compound & symmetry & system & functional & single-atom fluorine binding energy in the host [eV] & volume change on inserting one F atom [Å^3] & total magnetic moment of the cell with one extra F atom relative to the pristine cell [μ_B] \\
\hline
Sr5La5CuNi4O20 & P1 & interstitial F & r²SCAN+U & 2.02 & 7.5 & -1 \\
orthorhombic N$_{3}$Sc$_{2}$Zr & Immm & fluorine interstitial defect (F$_{\mathrm{i}}$) & r²SCAN & 0.56 & 12.0 & 0.00 \\
Ta4N5 & I4/m & interstitial F & r²SCAN & 0.10 & 6.2 & 0.00 \\
hexagonal HfPd$_{6}$Ti & P6$_{3}$/mmc & fluorine interstitial defect (F$_{\mathrm{i}}$) & r²SCAN & 1.00 & 14.9 & 0.00 \\
Fe7Ni3 & C2/m & interstitial F & r²SCAN & -0.18 & 14.8 & 0.17 \\
orthorhombic La$_{4}$Pd$_{3}$Sn & Pmm2 & fluorine interstitial defect (F$_{\mathrm{i}}$) & r²SCAN & 5.21 & 5.5 & 0.00 \\
Ti3Pt7 & C2/m & interstitial F & r²SCAN & 0.57 & 12.1 & 0.00 \\
orthorhombic N$_{4}$TaY$_{3}$ & Cmmm & fluorine interstitial defect (F$_{\mathrm{i}}$) & GGA-PBEsol & 2.05 & 11.5 & 0.00 \\
orthorhombic GaN$_{2}$Ti$_{4}$ & Cmcm & fluorine interstitial defect (F$_{\mathrm{i}}$) & r²SCAN & 2.04 & 8.5 & 0.00 \\
rhombohedral In$_{3}$Te$_{2}$ & R$\bar{3}$m & fluorine interstitial defect (F$_{\mathrm{i}}$) & r²SCAN+rVV10 & 3.02 & 19.6 & 0.00 \\
rhombohedral N$_{8}$Y$_{5}$Zr$_{3}$ & R$\bar{3}$m & fluorine interstitial defect (F$_{\mathrm{i}}$) & r²SCAN & 2.45 & 11.4 & 0.00 \\
monoclinic CMoTa & C2/m & fluorine interstitial defect (F$_{\mathrm{i}}$) & LDA & 0.79 & 9.4 & 0.00 \\
orthorhombic Mo$_{3}$Pd$_{13}$ & Amm2 & fluorine interstitial defect (F$_{\mathrm{i}}$) & r²SCAN & 0.27 & 15.8 & 0.00 \\
ScZr3O & Pm-3m & interstitial F & r²SCAN & 4.16 & 5.7 & 0.00 \\
monoclinic N$_{7}$Zr$_{8}$ & C2/m & fluorine interstitial defect (F$_{\mathrm{i}}$) & r²SCAN & 3.28 & 3.5 & 0.00 \\